Computed values

## PbV2O7 (R-3)
r²SCAN+U, harmonic results
lowest ω_opt(Γ) (r2SCAN+U, < 0 if imaginary): 105 cm-1
max. phonon frequency at q = 0 (r2SCAN+U, without NAC): 955 cm-1
r2SCAN+U frequency of the lowest cell-doubling zone-boundary phonon (imaginary modes listed as negative): 25 cm-1
r2SCAN+U most negative phonon frequency (0 if no imaginary modes): 0 cm-1
highest r2SCAN+U phonon frequency: 1026 cm-1
r²SCAN+U mean phonon frequency ⟨ω⟩: 386 cm-1